Computed values

* Sr5Ir16O32 (Cm): r²SCAN incompressibility 74 GPa
* Mg6AlO8 (Fm-3m): r²SCAN V/N 9.7 Å^3/atom
* Y6Ti17O43 (F-43m): r²SCAN magnetic moment per atom 0.00 μB/atom
* V2Ga5 (401) (P4/mbm): r²SCAN workfunction 4.57 eV
* BeSiB2P4 (100) (I-4): r²SCAN surface formation energy 1.57 J/m^2
* BiAl(BO3)2 (C2), Si on B's site: the study of a defect in HSE06 (with r2SCAN+rVV10's lattice and size correction) HSE06 dopant donor ionization energy E_C − E_D 1.40 eV, E_A − E_VBM of the defect (HSE06) 4.25 eV, min(E_T − E_V, E_C − E_T) for the deepest defect level in HSE06 1.40 eV
* PaRhIr2Au2 (C2/m): LDA density ρ 18.89 g/cm3, decomposition energy (negative if stable) 63 meV per atom, DOS(E_F) 0.58 per eV per atom
* Ni2Cu2Zn3Sn (Pn-3m): r²SCAN density ρ 8.89 g/cm3, decomposition energy (negative if stable) 87 meV per atom, E_coh per atom 3.18 eV atom⁻¹, DOS(E_F) 0.34 per eV per atom
* BaPtGaO (P4/nmm): the RPA on the rivals' mixture (on r2SCAN's orbitals) E_RPA(compound) − E_RPA(competing phases) 49 meV per atom
* yttrium metaborate (001) (P-1): r2SCAN+rVV10 E_vac − E_VBM 8.12 eV
* Tl4ZrTe4 (32-51) (R-3): r2SCAN+rVV10 surface formation energy 0.27 J/m^2
* YCuSe2 (Pnma): r²SCAN magnetic moment per atom 0.00 μB/atom
* MnSnSb2 (I-42d): HSE06+D3 V/N 31.8 Å^3/atom
* Mn9Pt2B8 (Immm): r²SCAN E_f -0.47 eV atom⁻¹
* YPtSbO6 (P-31c): HSE06 theoretical bandgap 4.21 eV
* BeNb4S4 (I4/mcm), no spin: r²SCAN density ρ 3.61 g/cm3, E_coh per atom 5.52 eV atom⁻¹, DOS(E_F) 0.72 per eV per atom
* Gd4NiGe3O13 (P63): a learned potential, on slabs that it relaxed and DFT didn't Wulff-averaged surface energy from slabs optimized by a machine learning interatomic potential without DFT relaxation 1.43 J/m^2, area fraction of the dominant facet family in the Wulff shape (MLIP-relaxed slabs, no DFT relaxation) 39 %, equilibrium morphology flatness from MLFF-optimised slabs without DFT re-optimisation 1.21, equilibrium crystal shape (ECS) elongation from MLFF-relaxed slabs without DFT relaxation 1, Wulff shape sphericity (MLIP-relaxed slabs, no DFT relaxation) 0.94
* La4NiAl (F-43m): r²SCAN E_f -0.26 eV atom⁻¹
* GdCu8Mg3Si4PTe3Se12 (Pm): HSEsol theoretical bandgap 1.81 eV
* MgZn2In4Al3SnSbN12 (P1): r²SCAN incompressibility 157 GPa
* Mn3FeCo4Sb2 (R-3m): r²SCAN maximum local magnetic moment 3.48 μB, magnetic polarization J 1.35 T, magnitude of the spin polarisation P at the Fermi energy 100 %, magnetic energy difference ΔE = E_other − E_FM (lowest-energy other order) 43 meV per magnetic atom
* Ti7In2B12 (P-6m2): PBEsol density ρ 5.45 g/cm3, decomposition energy (negative if stable) 22 meV per atom, DOS(E_F) 0.28 per eV per atom
* ScAl7N8 (Cm): r²SCAN magnetic moment per atom 0.00 μB/atom
* Mg6ZnAlSbTe7 (Pmn21): r2SCAN+rVV10 V/N 32.1 Å^3/atom